{"formula": "Sc₅GeTe₅", "sg": "C2/m", "xc": "r2SCAN+rVV10", "polarization-dependent reflectance difference (633 nm) [points]": 4, "average interband ε2 from 800 to 2500 nm": 5.1, "⟨σ_abs⟩/V over the 700–1350 nm band for a small sphere in H₂O [μm² per μm³]": 4.1, "⟨σ_abs⟩/V over the 400–700 nm band for a small sphere in H₂O [μm² per μm³]": 12.5}
{"formula": "La₂ON", "sg": "R-3m", "xc": "DFT-r2SCAN", "polarization-dependent reflectance difference (633 nm) [points]": 3, "average interband ε2 from 800 to 2500 nm": 0.6, "⟨σ_abs⟩/V over the 700–1350 nm band for a small sphere in H₂O [μm² per μm³]": 39.0, "⟨σ_abs⟩/V over the 400–700 nm band for a small sphere in H₂O [μm² per μm³]": 14.4}
{"formula": "BaVO3", "sg": "Pm-3m", "xc": "DFT-r2SCAN", "polarization-dependent reflectance difference (633 nm) [points]": 0, "average interband ε2 from 800 to 2500 nm": 0.1, "⟨σ_abs⟩/V over the 700–1350 nm band for a small sphere in H₂O [μm² per μm³]": 16.6, "⟨σ_abs⟩/V over the 400–700 nm band for a small sphere in H₂O [μm² per μm³]": 5.7}
{"formula": "Li2Sr2Nb3O10", "sg": "I4/mmm", "xc": "r2SCAN+rVV10", "polarization-dependent reflectance difference (633 nm) [points]": 11}
{"formula": "Sc₃NCl₃", "sg": "R-3", "xc": "DFT-r2SCAN", "polarization-dependent reflectance difference (633 nm) [points]": 6}
{"formula": "Ta₃WSe₂S₆", "sg": "Imm2", "xc": "DFT-r2SCAN", "polarization-dependent reflectance difference (633 nm) [points]": 7}
{"formula": "ScHf₃N₄", "sg": "Pm-3m", "xc": "DFT-r2SCAN", "polarization-dependent reflectance difference (633 nm) [points]": 0, "average interband ε2 from 800 to 2500 nm": 3.8, "⟨σ_abs⟩/V over the 700–1350 nm band for a small sphere in H₂O [μm² per μm³]": 0.72, "⟨σ_abs⟩/V over the 400–700 nm band for a small sphere in H₂O [μm² per μm³]": 65.3}
{"formula": "ThHf₄N₆", "sg": "Cmcm", "xc": "r2SCAN+rVV10", "polarization-dependent reflectance difference (633 nm) [points]": 22}
{"formula": "Ti₄N₅", "sg": "I4/m", "case": "wavelength: 633, thickness: 10", "xc": "DFT-r2SCAN", "polarization-dependent reflectance difference (633 nm) [points]": 6}
{"formula": "Ba₄Bi₃O₁₁", "sg": "Amm2", "xc": "DFT-r2SCAN", "polarization-dependent reflectance difference (633 nm) [points]": 10, "average interband ε2 from 800 to 2500 nm": 1.0, "⟨σ_abs⟩/V over the 700–1350 nm band for a small sphere in H₂O [μm² per μm³]": 3.8, "⟨σ_abs⟩/V over the 400–700 nm band for a small sphere in H₂O [μm² per μm³]": 8.9}
{"formula": "Li₂PdGe", "sg": "F-43m", "case": "wavelength: 633, thickness: 10", "xc": "DFT-PBEsol", "polarization-dependent reflectance difference (633 nm) [points]": 0, "redness minus yellowness (a* − b*)": -52.9}
{"formula": "Al₃Se₄", "sg": "P-43m", "xc": "r2SCAN+rVV10", "polarization-dependent reflectance difference (633 nm) [points]": 0, "average interband ε2 from 800 to 2500 nm": 5.3, "⟨σ_abs⟩/V over the 700–1350 nm band for a small sphere in H₂O [μm² per μm³]": 38.6, "⟨σ_abs⟩/V over the 400–700 nm band for a small sphere in H₂O [μm² per μm³]": 3.9}
{"formula": "InV2O5", "sg": "Cmcm", "xc": "DFT-r2SCAN", "polarization-dependent reflectance difference (633 nm) [points]": 10, "average interband ε2 from 800 to 2500 nm": 2.4, "⟨σ_abs⟩/V over the 700–1350 nm band for a small sphere in H₂O [μm² per μm³]": 7.9, "⟨σ_abs⟩/V over the 400–700 nm band for a small sphere in H₂O [μm² per μm³]": 2.7}
{"formula": "Y2BiO2", "sg": "I4/mmm", "case": "wavelength: 633, thickness: 10", "xc": "DFT-PBEsol", "polarization-dependent reflectance difference (633 nm) [points]": 43, "⟨σ_abs⟩/V over the 400–700 nm band for a small sphere in H₂O [μm² per μm³]": 20.2, "⟨σ_abs⟩/V over the 700–1350 nm band for a small sphere in H₂O [μm² per μm³]": 7.7, "average interband ε2 from 800 to 2500 nm": 2.6}
{"formula": "Pr2Nd3Se6", "sg": "C2/m", "xc": "DFT-r2SCAN", "polarization-dependent reflectance difference (633 nm) [points]": 4}
{"formula": "Sc3Ti2N4", "sg": "P-3m1", "xc": "DFT-r2SCAN", "polarization-dependent reflectance difference (633 nm) [points]": 1}
{"formula": "rock-salt YS", "sg": "Fm-3m", "xc": "DFT-r2SCAN", "polarization-dependent reflectance difference (633 nm) [points]": 0, "redness minus yellowness (a* − b*)": -34}
{"formula": "ScTiN2", "sg": "R-3m", "xc": "DFT-r2SCAN", "polarization-dependent reflectance difference (633 nm) [points]": 7, "redness minus yellowness (a* − b*)": 3.8}
{"formula": "Heusler MgNi₂Sb", "xc": "DFT-r2SCAN", "polarization-dependent reflectance difference (633 nm) [points]": 0, "average interband ε2 from 800 to 2500 nm": 2.9, "⟨σ_abs⟩/V over the 700–1350 nm band for a small sphere in H₂O [μm² per μm³]": 9.1, "⟨σ_abs⟩/V over the 400–700 nm band for a small sphere in H₂O [μm² per μm³]": 16.0}
{"formula": "K₂AuGa", "sg": "R3m", "xc": "DFT-r2SCAN", "polarization-dependent reflectance difference (633 nm) [points]": 14, "average interband ε2 from 800 to 2500 nm": 5.7, "⟨σ_abs⟩/V over the 700–1350 nm band for a small sphere in H₂O [μm² per μm³]": 24.6, "⟨σ_abs⟩/V over the 400–700 nm band for a small sphere in H₂O [μm² per μm³]": 43.7}
{"formula": "Cu2As", "sg": "P4/nmm", "xc": "r2SCAN+rVV10", "polarization-dependent reflectance difference (633 nm) [points]": 19}
{"formula": "MgHf₄N₅", "sg": "I4/m", "case": "wavelength: 633, thickness: 10", "xc": "DFT-PBEsol", "polarization-dependent reflectance difference (633 nm) [points]": 16}
{"formula": "Ca₂AlTiO₅", "sg": "Ima2", "xc": "DFT-r2SCAN", "polarization-dependent reflectance difference (633 nm) [points]": 8, "average interband ε2 from 800 to 2500 nm": 1.2, "⟨σ_abs⟩/V over the 700–1350 nm band for a small sphere in H₂O [μm² per μm³]": 14.64, "⟨σ_abs⟩/V over the 400–700 nm band for a small sphere in H₂O [μm² per μm³]": 1.6}
{"formula": "MgAl5O8", "sg": "F-43m", "xc": "DFT-r2SCAN", "polarization-dependent reflectance difference (633 nm) [points]": 0, "redness minus yellowness (a* − b*)": 11.3}